| compound | space group | case | functional | e²qQ/h for ⁶⁹Ga [MHz] | local spin population from Voronoi analysis [electrons] |
|---|---|---|---|---|---|
| β-Ga2O3 | C2/m | Zn on Ga's site next to interstitial H, charge +1, spin 1/2, on the Ga site with 4 O at a mean 1.84 Å, about C1 symmetry, nucleus: Ga with 4 O at 1.82 to 1.87 Å, 3.25 Å from the atom with the most spin | r²SCAN on HSE06 geometries | 19.5 | -0.003 |
| wurtzite GaN | - | (Li(Ga) + S(N)) complex, charge +1, spin 1, about Cs symmetry, nucleus: Ga with 3 N at 1.91 to 1.93 Å and 1 S at 2.29 Å, 4.87 Å from the atom with the most spin | DD-PBE0 on HSE06 geometries | 36.3 | 0.005 |